compound  system  functional  remark  fractional change in ideal strength under tension relative to the perfect lattice pulled identically in its smallest cell [%]
Σ99 (771)[1-10] symmetric tilt grain boundary in fcc Cu  uniaxial tension normal to the boundary at 0 K, in-plane lattice fixed, 66-site bicrystal, narrowest width 2.5 Å, boundary spacing 12 Å  r2SCAN  not checked against measurements; a lower structure of the boundary exists; the boundary gave way in part first, so it may depend much on the loading steps; too small to tell from the scatter between runs  -2.9